Si(100)-(2×1), with one Cl on each dimer atom, etch step (*Ge)(*Si)(*SiCl)SiCl + HCl(g) → (*Si)(*SiCl)SiCl2 + *GeH (HCl breaking the Si-Ge back bond; Ge in place of one of the site's Si neighbours), 1.18 nm² cell by rev-vdW-DF2//r²SCAN+rVV10 (remark: not checked against measurements) -> adsorption energy before reaction (negative if bound) -0.15 eV, reaction energy (from the separated reactants to the product) 0.28 eV
α-cristobalite SiO2(101) with 4.9 single silanols per nm², reaction O-SiH(NMe2)2* + H2O → O-SiH(NMe2)(OH)* + HNMe2 (co-reactant's ligand exchange; following O-H* + SiH(NMe2)3 → O-SiH(NMe2)2* + HNMe2; the grafted Si is bonded to one O of the surface), 1.63 nm² cell by rev-vdW-DF2//r²SCAN+rVV10 (remark: not checked against measurements) -> adsorption energy before reaction (negative if bound) -0.71 eV, reaction energy (from the separated reactants to the separated products, at the best site found) -0.42 eV